Simulation summary

formula; case; method; remark; quadrupole coupling C_Q of ¹⁷O [MHz]
amorphous InGaZnO4 generated with a cooling rate of 270 K/ps; "O atom (bonded to 1 Ga and 2 Zn; to 1 In, 1 Ga and 2 Zn without the defect; 2.66 Å from the defect) at an O vacancy holding one H (charge -1; as H on metal; the missing O was bonded to 2 In and 2 Ga; nearest metals Ga at 1.8 Å, Ga at 2.3 Å, In at 2.5 Å, Zn at 3.4 Å and In at 3.5 Å)"; LAK on r2SCAN geometries; "such values missed their lab check; a learned potential made the glass; the structure isn't a minimum in HSE06; it may ionize in a larger cell; metals trap two of the electrons, and in HSE06 such forms are almost never as stable as charge +1; includes a lasting rearrangement of the glass; the sign means little, as η is near 1"; 5.09